According to r2SCAN+rVV10, InSSeTl (P63mc, No. 186) has a density ρ of 7.11 g/cc, an energy relative to the most stable decomposition products of 17 meV atom⁻¹ and a cohesive energy of 3.37 eV per atom.
According to hybrid DFT (HSE06), NdSmN2 (R-3m) (remark: 4f levels left out) has a theoretical electronic band gap of 0.60 eV.
According to r2SCAN+U fit to orders, mean field, NiO4Te (P21/c, No. 14) (transition: Néel) has a Néel temperature in the mean-field approximation from a fit to the energies of magnetic configurations of 65 K.
At the DFT (r2SCAN) level, CuMn2Na3Te4 (Cm, No. 8) shows a net spin moment of 0.00 Bohr magnetons per atom.
At the DFT (r2SCAN) level, Hg2Ru2O7 (Fd-3m) shows a formation energy of -0.86 eV per atom.
According to vdW-DF3-opt2, thallium(III) oxychloride (Pmmn, No. 59) has a theoretical electronic band gap of 0.62 eV.
According to evGW0 from r2SCAN, LiF·2H2O (Pna21, No. 33) has a minimum vertical QP gap in eigenvalue-only self-consistent GW with fixed W (evGW0) of 11.54 eV.
According to r2SCAN+rVV10, Br3Cl4MoOW (P1, No. 1) has a maximum local magnetic moment of 2.18 μB and a magnetic polarization J of 0.12 T.
At the DFT (r2SCAN) level, N2SrTi (P4/nmm, No. 129) shows an energy liberated on incorporation of O2 of 7.23 eV per molecule and a first-step O2 uptake by mass of 22.8 %.
According to DFT (r2SCAN), CoMnSi2N4 (P21) has a density ρ of 4.51 g/cc, an energy relative to the most stable decomposition products of 24 meV atom⁻¹ and a cohesive energy of 5.43 eV per atom.
According to DFT (r2SCAN), Ni2Si4Y3Zn2 (C2/m, No. 12) has a formation energy of -0.76 eV per atom.
At the r2SCAN+rVV10 level, Ba3BrO5Tl2 (P4/mmm, No. 123) shows a net spin moment of 0.00 Bohr magnetons per atom.